DFT results

- clean m-ZrO₂(1̄11), surface Zr atom (bonded to 6 O, and to C of the adsorbate; 1.4 Å below the adsorbate-free surface's top heavy atom) beside intact adsorbed GaMe3, surface concentration Γ = 0.75 nm⁻²: r2SCAN ΔSCF on r2SCAN+rVV10 geometries (remark: its lab check passed, but had no case like this; less sure for a transition metal in a compound) Zr 3d5/2 CLS relative to the substrate component 0.18 eV, initial-state term of ΔEB(Zr 3d5/2) relative to the substrate line 0.17 eV, final-state relaxation term in BE(Zr 3d5/2) − BE(substrate Zr 3d5/2) 0.01 eV